{"formula": "tetragonal SnPbO2", "sg": "I-4m2", "xc": "SevenNet-l3i5 (machine-learned potential)", "remark": "doubtful: it includes the strain energy of another functional's geometry", "energy difference ΔE with respect to the Pmma ordered configuration [meV/atom]": 2.895}
{"formula": "Ti4IrAg3", "sg": "P4/mmm", "case": "on the lattice of Ti4IrCu3", "xc": "DFT-PBEsol", "mean NN distance [Å]": 2.608, "mean bond length between the Ag site and its 14 nearest neighbours [Å]": 2.826}